First-principles data

Within PBE, a (10-10)-oriented surface of Ti2ZrN3 in No. 164 (t_film = 5.4 Å) is found to have a N(E) within ~0.2 eV of E_F of 0.543 states/eV per atom.

The (100) surface of IrO2 in P42/mnm (9.0 Å film) was studied in PBEsol, where its N(E) within ~0.2 eV of E_F equals 0.688 states/eV per atom.

Within PBEsol, a (11-20)-oriented surface of Si2CGe in No. 156 (t_film = 8.5 Å) is found to have a N(E) within ~0.2 eV of E_F of 0.180 states/eV per atom.

A (110)-oriented surface of CsCl-type RuSi (t_film = 10.3 Å) was studied in PBE, where its N(E) within ~0.2 eV of E_F equals 0.343 states/eV per atom.

Within LDA, ScNbS4 in P2/m is found to have a N(E) within ~0.2 eV of E_F of 0.143 states/eV per atom.

Within r2SCAN, a (110)-oriented surface of Sn4Ni3 in No. 12 (t_film = 7.6 Å) is found to have a N(E) within ~0.2 eV of E_F of 0.623 states/eV per atom.

FeB-type NiY in No. 62 was studied in PBEsol, where its N(E) within ~0.2 eV of E_F equals 0.742 states/eV per atom.

A thin (010)-oriented layer of MoWTa (≈14-Å-thick layer with the outermost Mo substituted by Ti, indices in the ordered crystal's lattice basis) was studied in AM05, where its N(E) within ~0.2 eV of E_F equals 1.114 states/eV per atom.

Within PBEsol, the (100) surface of SrCuMnAs2 in I-4m2 (6.0 Å film) is found to have a N(E) within ~0.2 eV of E_F of 0.627 states/eV per atom, a spin polarization P close to the Fermi level of 16.00 % and a largest local spin magnetic moment μ_spin of 3.408 Bohr magnetons.

Within vdW-DF-cx, orthorhombic PtSi in Pnma is found to have a N(E) within ~0.2 eV of E_F of 0.230 states/eV per atom.

PdLi in No. 187 was studied in PBE, where its N(E) within ~0.2 eV of E_F equals 0.321 states/eV per atom and its average Fermi velocity equals 7.498 10⁵ m/s.

A (001)-oriented surface of AuHf2 in No. 139 (t_film = 5.8 Å) was studied in r2SCAN, where its N(E) within ~0.2 eV of E_F equals 1.896 states/eV per atom.